formula & symmetry & method & static εr & observed \\
\hline
NaLi2AsO4 & Pmn2_1, #31 & DFT-r2SCAN & 5.8 & - \\
Ca5Al2P6 & Pbam, #55 & DFT-r2SCAN & 15.6 & - \\
Mg4SnGe & R-3m & DFT-r2SCAN & 21.4 & - \\
Ba2ScInS5 & Cmc21 & r2SCAN and r2SCAN+rVV10 & 13.9 & - \\
Ba(OH)I·4H2O & P-1, #2 & r2SCAN and r2SCAN+rVV10 & 7.7 & - \\
LiNb3O8 & C2/c, #15 & DFT-r2SCAN & 30.1 & LiNb3O8 (P21/c): static permittivity 34 \\
Ag7AlF12 & P-1 & r2SCAN and HSE06 & 12.9 & - \\
MgCdZn2Te4 & I-42m, #121 & r2SCAN and r2SCAN+rVV10 & 9.6 & - \\
Ba2Zn(BO3)2 & R-3m, #166 & DFT-r2SCAN & 13.1 & - \\
Cu2InGaO4 & P-3m1, #164 & DFT-r2SCAN & 9.6 & - \\
Ba2HoRuO6 & Fm-3m, #225 & r2SCAN and HSE06 & 25.2 & - \\
Bi(SO3)F & P21/m & DFT-r2SCAN & 17.1 & - \\